{"formula": "amorphous Al₂O₃ with F (rearranged, 3.6 HF adsorbed per nm²)", "case": "surface area of 1.11 nm² per cell", "xc": "r2SCAN+rVV10", "remark": "a rebuilt layer, which a real surface needn't reach; one patch of a glass that a learned potential made", "back-bond scission count per cell": 7}
{"formula": "a rearranged form of hydroxylated hexagonal La2O3(0001), with OH, after replacing 7.5 OH per nm² by Cl", "case": "1.20 nm² cell", "xc": "r2SCAN+rVV10", "remark": "a rebuilt layer, which a real surface needn't reach", "back-bond scission count per cell": 2}
{"formula": "initially clean amorphous HfO₂ after adsorption of 5.0 HCl/nm²", "case": "surface area of 1.20 nm² per cell", "xc": "r2SCAN+rVV10", "remark": "a rebuilt layer, which a real surface needn't reach; one patch of a glass that a learned potential made", "back-bond scission count per cell": 5}
{"formula": "Cl-covered Al(100) at a coverage of 3.1 Cl atoms/nm², starting from the clean surface", "case": "surface area of 1.27 nm² per cell", "xc": "r2SCAN+rVV10", "remark": "a rebuilt layer, which a real surface needn't reach", "back-bond scission count per cell": 14}
{"formula": "initially bare monoclinic ZrO2(-111), after replacing 1.5 O per nm² by 2 Br each", "case": "1.33 nm² cell", "xc": "r2SCAN+rVV10", "back-bond scission count per cell": 0.0}
{"formula": "I-covered Cu(100) at a coverage of 1.0 I atoms/nm², starting from the clean surface", "case": "surface area of 1.01 nm² per cell", "xc": "r2SCAN+rVV10", "back-bond scission count per cell": 0.0}
{"formula": "S-exchanged, initially bare w-ZnO(101̄0) (4.5 O nm⁻² replaced)", "case": "surface area of 1.34 nm² per cell", "xc": "r2SCAN+rVV10", "back-bond scission count per cell": 0.0}
{"formula": "Si(110) with top-site H termination (one H per top Si atom) and 9.6 Cl per nm² substituted for H", "case": "surface area of 1.25 nm² per cell", "xc": "r2SCAN+rVV10", "back-bond scission count per cell": 0.0}
{"formula": "H adsorbed on clean RuAl(110), coverage 23.9 nm⁻²", "case": "surface area of 1.00 nm² per cell", "xc": "r2SCAN+rVV10", "remark": "r2SCAN+rVV10's magnetism here may be an artefact", "back-bond scission count per cell": 0.0}
{"formula": "S-covered Ir(111) at a coverage of 11.8 S atoms/nm², starting from the clean surface", "case": "surface area of 0.76 nm² per cell", "xc": "r2SCAN+rVV10", "remark": "a rebuilt layer, which a real surface needn't reach", "back-bond scission count per cell": 15}
{"formula": "Si₀.₅Ge₀.₅(100)-(2×1) with one H on each dimer atom, after exchanging 3.3 H per nm² for F", "case": "surface area of 1.23 nm² per cell", "xc": "r2SCAN+rVV10", "remark": "one random arrangement of the alloy", "back-bond scission count per cell": 0.0}
{"formula": "α-cristobalite SiO₂(101) with 4.9 Q3 silanols per nm² before adsorption, after taking up 3.7 HF per nm²", "case": "surface area of 1.63 nm² per cell", "xc": "r2SCAN+rVV10", "back-bond scission count per cell": 0.0}